Calculated properties

We ran DFT-r2SCAN on Fe4Ta7Si2C7 [I4/mmm] and found that its formation energy is -0.50 eV/atom.

When BeCO3 [Ama2] is calculated with DFT-r2SCAN, the formation energy is -2.05 eV/atom. In experiments on BeCO3 (phase not stated), the formation enthalpy is -245 kcal/mol (298.15 K).